DFT results

[r²SCAN+rVV10] α-cristobalite SiO2(101) with 4.9 single silanols per nm², band of the Si-O stretch of O bonded to Mg and Si (the lower in wavenumber of 2 such; one mode per cell) at the reacting site before the step Mg-O-H* + Hf(NMe2)4 → Mg-O-Hf(NMe2)3* + HNMe2 (earlier: MgCp2 binds at O-H and loses Cp as CpH, then H2O replaces the grafted group's Cp with OH, releasing CpH), 1.6 nm² cell (remark: such values missed their lab check in r2SCAN+rVV10; other bonds also changed, which the equation doesn't show): harmonic frequency = 1054 1/cm, harmonic wavenumber ν̃ of the deuterated analogue (D instead of H) = 1053 1/cm